Ru(0001)-(2×2)-O surface (0.25 ML, hcp sites), reaction H2O → OH* + H* (dissociative adsorption), 1.01 nm² cell; r2SCAN+rVV10 (remark: this method missed its lab check on barriers); barrier height referenced to the adsorbed state 0.78 eV; energy of the transition state above the separated reactants -0.23 eV; barrier for the reverse reaction 0.01 eV
the gas-phase reaction InMe2Et → InMe2 + Et; PBE0-D3(BJ); In-C bond length to the leaving ligand in the reactant 2.176 Å; summed Wiberg-Mayer bond order to the departing ligand 0.83; reciprocal of the compliance constant of the bond that breaks 177 N/m; Bader charge of the leaving ligand in the reactant -0.39 e; ΔE_elec for dissociation into unrelaxed fragments 279 kJ mol⁻¹
neutral Ca atom interacting with a neutral Kr atom in vacuum, lowest electronic state found, spin-unrestricted; scalar-relativistic r2SCAN; expectation value of the S² operator with the atoms 0.6 Å apart 0.00; expectation value of the S² operator with the atoms 0.7 Å apart 0.00; expectation value of the S² operator with the atoms 0.8 Å apart 0.00; expectation value of the S² operator with the atoms 0.9 Å apart 0.00; expectation value of the S² operator with the atoms 1 Å apart 6.00; expectation value of the S² operator with the atoms 1.1 Å apart 6.00
gaseous WF5(OEt), name: ethoxopentafluorotungsten; ωB97X-D3(BJ); θ_max(F–W–O) 173 deg
4H-SiC(000-1) with single-bilayer steps and hydrogen passivation everywhere but the reaction site, reaction CH3* + H* → CH2* + H2(g) (elimination from an adsorbed fragment; the group's H leaves with the other site's H, and its C atom bonds to that site) at an atom of a step's edge and a top atom bonded to it (Si-CH3 and C-H), 2.62 nm² cell; transition-state theory on RPBE//r2SCAN+rVV10 (remark: not checked against measurements); log10 of k in 1/s for the activated step at a temperature of 1100 °C -0.7; log10 of k in 1/s for the activated step at a temperature of 1350 °C 1.7; log10 of k in 1/s for the activated step at a temperature of 1600 °C 3.5
gaseous GeMe3(NCO), name: (isocyanato)trimethylgermane; binary-encounter-Bethe (BEB) theory on Hartree-Fock orbitals with an ωB97M-V threshold (remark: not checked against measurements); rate coefficient for ionization by electron impact (Maxwell–Boltzmann distribution, k_BT_e = 2 eV) 2.2e-16 m³/s; rate coefficient for ionization by electron impact (Maxwell–Boltzmann distribution, k_BT_e = 3 eV) 2.1e-15 m³/s; rate coefficient for ionization by electron impact (Maxwell–Boltzmann distribution, k_BT_e = 5 eV) 1.6e-14 m³/s; rate coefficient for ionization by electron impact (Maxwell–Boltzmann distribution, k_BT_e = 10 eV) 9.4e-14 m³/s
regular Ga-O bonding site near the all-amorphous interface of Al2O3 on InGa3Zn2O8, 0.9 Å into the amorphous InGa3Zn2O8 from interface 2, total charge 0, reaction: Ga-O + H2 → Ga-H + H-O; r2SCAN + transition-state theory with a kT/h prefactor (remark: one path at one site in one model; not checked against measurements); log10 of the forward rate constant (s⁻¹) from the ZPE-corrected barrier at 125 °C 0.8; log10 of the forward rate constant (s⁻¹) from the ZPE-corrected barrier at 400 °C 6.0; log10 kr (s⁻¹, ZPE-corrected, T = 125 °C) 10.6; log10 kr (s⁻¹, ZPE-corrected, T = 400 °C) 11.8
amorphous indium gallium zinc oxide with an atomic ratio of In:Ga:Zn = 2:1:2, O atom (neighbours Zn at 1.96 Å (which has 3 O), In at 2.16 Å (6 O), In at 2.16 Å (5 O), In at 2.31 Å (6 O); 3.15 Å from the defect) at an O vacancy (charge +1; the missing O was bonded to 1 In and 3 Zn; nearest metals Zn at 1.5 Å, Zn at 2.1 Å, In at 2.5 Å, Zn at 3.5 Å and Ga at 3.6 Å); r²SCAN (remark: not checked against measurements; a learned potential made the glass; it may ionize in a larger cell; this form is never the stable one in HSE06); isotropic hyperfine interaction constant of the ¹⁷O nucleus -29.4 MHz; ¹⁷O hyperfine principal value (smallest in magnitude) -23.8 MHz; intermediate-magnitude principal component of the oxygen-17 hyperfine interaction -24.0 MHz; ¹⁷O hyperfine principal value (largest in magnitude) -40.5 MHz
the gas-phase dissociation CH2FCN → CH2CN + F, parent molecule: fluoroacetonitrile; CCSD(T)//ωB97X-D3(BJ) (remark: not checked against measurements); bond dissociation energy (BDE) at 0 K 4.19 eV
ZrO2 (polar orthorhombic, No. 29) doped with In and Ta on 12.5% and 12.5% of the cation sites respectively, stress-free, one quasi-random Zr24In4Ta4O64 cell, uniform polarization reversal through the tetragonal structure; r2SCAN+rVV10; average relative displacement of anions and cations on polarization reversal 0.564 Å; path-averaged dynamical charge of the anion -1.97 e
cyclic surface species [CH2CH2CH2CH2CH2] on the Si termination of CoSi2(111); detailed balance with unit sticking on optB88-vdW//rev-vdW-DF2 (remark: the same calculation in rev-vdW-DF2 missed its lab check on binding energies); log10 of the desorption rate constant in s⁻¹ at 200 °C 10.9; log10 of the desorption rate constant in s⁻¹ at 300 °C 11.7; log10 of the desorption rate constant in s⁻¹ at 400 °C 12.2
intermediate in the gas-phase exchange of ligands between TiCl4 and Al(CH3)3 to give Ti(CH3)Cl3 and Al(CH3)2Cl, singlet, with both the old and the new bonds; ωB97X-D3(BJ); entropy change from the isolated reactants at 298 K and 1 bar -184.9 J/(mol K); Ti···Al separation in the additional bonding contact between the reactants 2.63 Å; Mayer bond order of the additional Ti–Al bond between the two reactants 0.24; Ti···C separation in the additional bonding contact between the reactants 2.45 Å; Mayer bond order of the additional Ti–C bond between the two reactants 0.50; net charge of the first reactant fragment from Hirshfeld population analysis -0.15 e